[r2SCAN+rVV10] K5AuO2I2 (Pbam): root mean square displacement (RMSD) of O along the crystallographic a axis at 298 K = 0.118 Å, √⟨u_b²⟩ of O at 298 K = 0.113 Å, u_rms of O along c at 298 K = 0.125 Å, root mean square displacement (RMSD) of I along the crystallographic a axis at 298 K = 0.136 Å, √⟨u_b²⟩ of I at 298 K = 0.133 Å, u_rms of I along c at 298 K = 0.132 Å
[r2SCAN+U] Sc2V4O9 (#13): root mean square displacement (RMSD) of O along the crystallographic a axis at 298 K = 0.070 Å, √⟨u_b²⟩ of O at 298 K = 0.070 Å, u_rms of O along c at 298 K = 0.073 Å
[r2SCAN+rVV10] wurtz-stannite Ag2CdSnS4: root mean square displacement (RMSD) of Ag along the crystallographic a axis at 298 K = 0.219 Å, √⟨u_b²⟩ of Ag at 298 K = 0.194 Å, u_rms of Ag along c at 298 K = 0.186 Å, root mean square displacement (RMSD) of Cd along the crystallographic a axis at 298 K = 0.146 Å, √⟨u_b²⟩ of Cd at 298 K = 0.162 Å, u_rms of Cd along c at 298 K = 0.157 Å
[r2SCAN+rVV10] Cs2Au2TiTe4 (#21): root mean square displacement (RMSD) of Ti along the crystallographic a axis at 298 K = 0.105 Å, √⟨u_b²⟩ of Ti at 298 K = 0.110 Å, u_rms of Ti along c at 298 K = 0.105 Å, root mean square displacement (RMSD) of Te along the crystallographic a axis at 298 K = 0.124 Å, √⟨u_b²⟩ of Te at 298 K = 0.131 Å, u_rms of Te along c at 298 K = 0.125 Å
[r²SCAN] CdP2 (I4122): u_rms of Cd along c at 298 K = 0.097 Å, u_rms,⊥c(Cd, 298 K) = 0.129 Å, u_rms of P along c at 298 K = 0.087 Å, u_rms,⊥c(P, 298 K) = 0.093 Å
[r²SCAN] potassium yttrium tungstate (KYW2O8) (#15): root mean square displacement (RMSD) of K along the crystallographic a axis at 298 K = 0.128 Å, √⟨u_b²⟩ of K at 298 K = 0.120 Å, u_rms of K along c at 298 K = 0.129 Å, root mean square displacement (RMSD) of Y along the crystallographic a axis at 298 K = 0.081 Å, √⟨u_b²⟩ of Y at 298 K = 0.064 Å, u_rms of Y along c at 298 K = 0.069 Å
[r²SCAN] BiScTeO6 (#163): u_rms of Bi along c at 298 K = 0.078 Å, u_rms,⊥c(Bi, 298 K) = 0.085 Å, u_rms of Sc along c at 298 K = 0.096 Å, u_rms,⊥c(Sc, 298 K) = 0.065 Å, u_rms of Te along c at 298 K = 0.067 Å, u_rms,⊥c(Te, 298 K) = 0.057 Å
[r²SCAN] EuMnSbF (#129): u_rms of F along c at 298 K = 0.116 Å, u_rms,⊥c(F, 298 K) = 0.108 Å
[r²SCAN] copper zinc silicon sulfide (Cu2ZnSiS4) (#7): root mean square displacement (RMSD) of Cu along the crystallographic a axis at 298 K = 0.110 Å, √⟨u_b²⟩ of Cu at 298 K = 0.118 Å, u_rms of Cu along c at 298 K = 0.116 Å, root mean square displacement (RMSD) of Zn along the crystallographic a axis at 298 K = 0.100 Å, √⟨u_b²⟩ of Zn at 298 K = 0.103 Å, u_rms of Zn along c at 298 K = 0.103 Å
[r²SCAN] BiGaCrO6 (P42nm): u_rms of O along c at 298 K = 0.068 Å, u_rms,⊥c(O, 298 K) = 0.080 Å
[r2SCAN+U] Mg6ZnCoO8 (#123): u_rms of Mg along c at 298 K = 0.064 Å, u_rms,⊥c(Mg, 298 K) = 0.065 Å, u_rms of Zn along c at 298 K = 0.068 Å, u_rms,⊥c(Zn, 298 K) = 0.067 Å, u_rms of Co along c at 298 K = 0.061 Å, u_rms,⊥c(Co, 298 K) = 0.061 Å
[r2SCAN+U] Na2FeF5 (C2/c): root mean square displacement (RMSD) of F along the crystallographic a axis at 298 K = 0.141 Å, √⟨u_b²⟩ of F at 298 K = 0.132 Å, u_rms of F along c at 298 K = 0.142 Å
[r²SCAN] o-MoRuP: root mean square displacement (RMSD) of Mo along the crystallographic a axis at 298 K = 0.060 Å, √⟨u_b²⟩ of Mo at 298 K = 0.062 Å, u_rms of Mo along c at 298 K = 0.056 Å, root mean square displacement (RMSD) of Ru along the crystallographic a axis at 298 K = 0.053 Å, √⟨u_b²⟩ of Ru at 298 K = 0.052 Å, u_rms of Ru along c at 298 K = 0.055 Å
[r²SCAN] löllingite (iron diarsenide): root mean square displacement (RMSD) of Fe along the crystallographic a axis at 298 K = 0.054 Å, √⟨u_b²⟩ of Fe at 298 K = 0.053 Å, u_rms of Fe along c at 298 K = 0.053 Å, root mean square displacement (RMSD) of As along the crystallographic a axis at 298 K = 0.056 Å, √⟨u_b²⟩ of As at 298 K = 0.058 Å, u_rms of As along c at 298 K = 0.062 Å
[r²SCAN] Ta4N5 (#87): u_rms of Ta along c at 298 K = 0.057 Å, u_rms,⊥c(Ta, 298 K) = 0.053 Å, u_rms of N along c at 298 K = 0.060 Å, u_rms,⊥c(N, 298 K) = 0.061 Å
[r2SCAN+U] BaMn(SeO4)2 (#148): u_rms of Ba along c at 298 K = 0.120 Å, u_rms,⊥c(Ba, 298 K) = 0.105 Å, u_rms of Mn along c at 298 K = 0.102 Å, u_rms,⊥c(Mn, 298 K) = 0.095 Å, u_rms of Se along c at 298 K = 0.098 Å, u_rms,⊥c(Se, 298 K) = 0.083 Å